Computed values

| formula | symmetry | theory | result |
|---|---|---|---|
| Co₇Sb₂O₁₂ | No. 5 | r²SCAN+U | electron density of states mass 0.34 m_e; effective density of conduction states at 300 K 5e+18 per cm³; distance to the next conduction band of its spin 0.55 eV; distance to the conduction bottom of the other spin 0.01 eV; hole mass 3.9 m_e; hole density of states mass 3.3 m_e |
| K₂NaBiBr₆ | No. 14 | r²SCAN+rVV10 | mean Bader charge (K) 0.86 e; mean Bader charge (Na) 0.87 e; mean Bader charge (Bi) 1.54 e; mean Bader charge (Br) -0.69 e |
| Ti5NbRh2 | I4/mmm | r²SCAN | mean Bader charge (Ti) 0.94 e; mean Bader charge (Nb) -0.71 e; mean Bader charge (Rh) -2.00 e |
| CaY₃Mn₄Si₄ | No. 99 | r²SCAN | plasma frequency 1.17 eV; rms Fermi velocity 1.41 ×10⁵ m/s; resistivity times mean free path 56.8 ×10⁻¹⁶ Ω m²; lowest plasma frequency 0.77 eV; highest plasma frequency 1.33 eV; resistivity times mean free path along best axis 46.9 ×10⁻¹⁶ Ω m² |